Calculated properties

Q: What does r2SCAN meta-GGA give for interfacial C in the Mo(110)/Ta-TaN(0001) coincidence interface (Ta-terminated TaN, WC structure type) (most favorable segregation site, 1 solute per 1.05 nm², supercell with 15:14 surface cells, rotation angle 0.4°, in-plane strains in TaN of 1.4% and -0.7%) (remark: an idealized interface, with no sites tried inside the TaN)?
A: The shortest C-Mo distance from the solute is 2.05 Å, the shortest C-Ta distance from the solute is 2.11 Å, the Bader charge of the C solute is -1.86 e and the Voronoi volume of the C solute is 9.6 Å³.